Simulation summary

compound & space group & functional & magnetic moment [Bohr magnetons per atom] \\
\hline
Zn3AlPS3 & Amm2 & DFT (r2SCAN) & 0.00 \\